Calculated properties

amorphous Ga2O3, Ga atom (bonded to 6 O; 3.47 Å from the defect) at an O vacancy holding one H (charge +1; as H on metal; the missing O was bonded to 3 Ga; nearest metals Ga at 1.6 Å, Ga at 2.8 Å, Ga at 3.0 Å, Ga at 3.1 Å and Ga at 3.3 Å) by DFT-r2SCAN (remark: such values missed their lab check; a learned potential made the glass) -> ⁷¹Ga C_Q 22.9 MHz, ηQ 0.46
tetragonal rutile tin dioxide, Ca replacing Sn (Ca_Sn), M_tot = 3 μ_B at q = +1, M_tot = 2 μ_B at q = 0 by DFT-r2SCAN (remark: the spin is unsure; a lower electronic state was found; one charge would lose its carrier to a band; such values missed their lab check) -> 0 K emission peak width (FWHM) for capture of a CBM electron by the +1 charge state 0.35 eV
dissociation of adsorbed SiCl₃ into SiCl₂* and Cl* on Ni-terminated δ-Ni₂Si(100) (lattice parameters b < a < c) bearing 13.4 Si atoms per nm², slab cell with a surface area of 1.05 nm² by rev-vdW-DF2 (remark: not checked against measurements; the surface itself rearranges; the layer rearranges into a higher form than its reference, and a lower one may exist) -> reaction energy with each species adsorbed separately -0.69 eV
amorphous Ga-Zn oxide (Ga:Zn = 2:1), O atom (bonded to 2 Ga and 1 Zn; 3.49 Å from the defect) at an O vacancy (charge +2; the missing O was bonded to 3 Ga; nearest metals Ga at 2.7 Å, Ga at 2.7 Å, Ga at 3.3 Å, Zn at 3.3 Å and Ga at 3.3 Å) by DFT-r2SCAN (remark: such values missed their lab check; a learned potential made the glass; the sign means little, as η is near 1) -> ¹⁷O quadrupolar coupling constant C_Q 4.96 MHz, ηQ 1
OH-terminated α-cristobalite SiO₂(101) bearing 4.9 single Si–OH groups per square nanometer, Si atom (in ClH3NSi; bonded to H, N and Cl, and to O of the surface) of the adsorbed product of the step O-SiHCl2* + NH3 → O-SiHCl(NH2)* + HCl (earlier: SiHCl3 binds at O-H and loses Cl as HCl), surface coverage 0.61 nm⁻² by HSE06 ΔSCF on r2SCAN+rVV10 geometries (remark: not checked against measurements; the product may have lower forms) -> Si 2p3/2 CLS (ref. Si bonded to H and 3 Cl in SiHCl₃ gas) -1.10 eV
AlCTa₂ in #194, Fe replacing C (Fe_C) by RPBE on r2SCAN geometries (remark: not checked against measurements) -> solution energy of Fe relative to bulk Fe and diamond 5.26 eV
niobium disilicide in #180, C40-type, [2-1-10] tensile loading, transverse and shear stresses relaxed by DFT-r2SCAN -> lateral strain ε_lat parallel to [0001] at 15% axial extension -2.3 %, lateral strain ε_lat parallel to [0001] at 17.5% axial extension -2.8 %, lateral strain ε_lat parallel to [0001] at 20% axial extension -3.5 %, lateral strain ε_lat parallel to [0001] at 22.5% axial extension -4.3 %
m-HfO₂ (-111) slab in vacuum (P21/c, 6 cation layers), H₂O uptake: 2 per 44 Å² per face by one-shot HSE06 on r2SCAN+rVV10 orbitals and geometries (remark: the same calculation in r2SCAN+rVV10 missed its lab check) -> surface energy γ (mean of both faces, relative to the crystal and free H2O at 0 K) 0.23 J/m², total-energy change on adsorption per H₂O added to the pristine slab (negative if stabilizing) -1.228 eV
gas-phase dissociative electron attachment e⁻ + Mg(OH)(acac) → Mg(acac) + OH⁻, acac: acetylacetonato by B2GP-PLYP-D3(BJ)//ωB97X-D3(BJ) (remark: not checked against measurements) -> thermochemical threshold at 0 K 3.14 eV
amorphous In-Ga-Zn oxide (In:Ga:Zn = 2:3:1), O atom (bonded to 3 Ga; 2.64 Å from the defect) at an O vacancy with one H 3.0 Å away (charge -1; as H on metal; the missing O was bonded to 2 Ga and 1 Zn; the metals nearest to the vacant site are Zn at 1.8 Å, In at 2.0 Å, In at 2.5 Å, Ga at 3.3 Å and Ga at 3.5 Å) by DFT-r2SCAN (remark: not checked against measurements; a learned potential made the glass; metals trap two of the electrons, and in HSE06 such forms are almost never as stable as charge +1; includes a lasting rearrangement of the glass; without the cell's charged background, about 0.2 eV higher per unit of positive charge; with the core hole its sign may differ) -> initial-state oxygen 1s core-electron binding energy minus its mean value in the film without defects 0.96 eV, initial-state oxygen 1s core-electron binding energy minus that of the same atom without the defect 0.23 eV
freestanding (001)-oriented film of TiO₂ in the α-PbO₂ structure (Pbcn, 6 cation layers thick), 4.5 × 5.5 × 4.9 Å cell setting, 2×1 lateral supercell, uptake of 3 H₂O per 50 Å² of each surface by r2SCAN+rVV10 (remark: not checked against measurements) -> mean effective coordination number CN_eff for cation plane 1 from the top surface and its counterpart from the bottom surface 5.2, mean effective coordination number CN_eff for cation plane 2 from the top surface and its counterpart from the bottom surface 5.5, mean effective coordination number CN_eff for cation plane 3 from the top surface and its counterpart from the bottom surface 5.5
monoclinic ZrO₂:(N,Cl) (P21/c, N on 3.12% and Cl on 3.12% of anion sites), Zr₃₂O₆₀N₂Cl₂ cell at its equilibrium lattice parameters by r2SCAN+rVV10 -> effective coordination of Zr atoms 6.6, average bond length lav of Zr 2.148 Å, effective coordination of O atoms 3.4, average bond length lav of O 2.149 Å, effective coordination of N atoms 3.8, average bond length lav of N 2.104 Å
low-density amorphous InGaZnO₄ (5.53 g/cm³), O atom (bonded to 3 In and 1 Zn; 3.25 Å from the defect) at an O vacancy with one H 2.6 Å away (charge -1; as H on metal; the missing O was bonded to 2 In and 1 Zn; the metals nearest to the vacant site are In at 1.5 Å, In at 1.9 Å, Zn at 3.3 Å, Zn at 3.4 Å and Zn at 3.5 Å) by LAK on r2SCAN geometries (remark: such values missed their lab check; a learned potential made the glass; the structure isn't a minimum in HSE06; metals trap two of the electrons, and in HSE06 such forms are almost never as stable as charge +1) -> ¹⁷O quadrupolar coupling constant C_Q -1.24 MHz
HF-induced Ge–N bond rupture in the oxidized germanium nitride surface model GeF₃-NH₂ under aqueous conditions, with 3 extra explicit water molecules and 1 M etchant, via an associative route by PBE0-D3(BJ)/SMD//B3LYP-D4 (remark: this method missed its lab check) -> ΔG‡ at 25 °C (maximum rise in G from the reactants or any prior minimum) 90.4 kJ mol⁻¹, base-10 logarithm of the per-bond Eyring rate in s⁻¹ at 25 °C and an etchant concentration of 1 mol L⁻¹ -3.0
hexagonal lanthanum oxide in #164, Zr-vacancy pair (Zr_La–V_O), charge 0, spin 1/2, on the O site with 4 La at a mean 2.39 Å, about Cs symmetry, nucleus: La with 7 O at 2.37 to 2.77 Å, 5.04 Å from the atom with the most spin by r2SCAN on HSE06 geometries (remark: this charge is never the stable one) -> net spin within the atom's Voronoi cell 0.037 electrons
reaction Rh(MeCp)(chd)(g) + 12 H2O(g) → Rh(s) + C6H6(g) + 6 CO2(g) + 33/2 H2(g), chd: 1,3-cyclohexadiene by ωB97M(2) with measured sublimation enthalpies (remark: the same calculation in ωB97M-V missed its lab check) -> reaction enthalpy at 298 K 4.57 eV